First-principles data

Calculations on zirconium replacing bismuth (ZrBi) (site 2 of 2) in SrBi2O4 [C2/m] (1 in 8) with rVV10 (remark: doubtful: differences from other cells or methods may come from unequal k-meshes, smearings or other settings) yield a largest spin moment on one atom of 0.114 μB. With hybrid DFT (HSE06), we obtain for a (110) film of SrTl (about 8 Å thick, with Mg for the outermost Sr) a calculated band gap of 0.00 eV. Calculations on Mn substituting for Ag in Ag2CdGeS4 [I-42m] (1 in 8) with DFT (r2SCAN) yield a lattice constant a of 5.651 Å, a lattice constant c of 11.56 Å, a mean distance from the doped site to its 4 nearest neighbours of 2.422 Å and a change in volume per atom of 0.233 %. Calculations on BaSrLaO3 [C2/c] with DFT (r2SCAN) yield a formation energy of -2.95 eV per atom. Calculations on the (1 0 0) facet of MnPt5 [Cmmm] (7.7 Å film) with hybrid DFT (HSE06) yield a net magnetic moment of 0.89 μB per atom. With hybrid DFT (HSE06), we obtain for the (0 0 1) facet of PdAg2 [Pnma] (4.5 Å film) a calculated band gap of 0.00 eV. Calculations on cadmium replacing lead (CdPb) (14-fold site) in Li8Pb3 [C2/m] (1 in 9) with MACE-MPA-0 (machine-learned potential) yield a substitution energy of 0.28 eV. With AM05, we obtain for Ba substituting for Ca in CaTi2O4 [Cmcm] (25% Ba) a density of states within about 0.4 eV of the Fermi level of 0.435 states/eV per atom.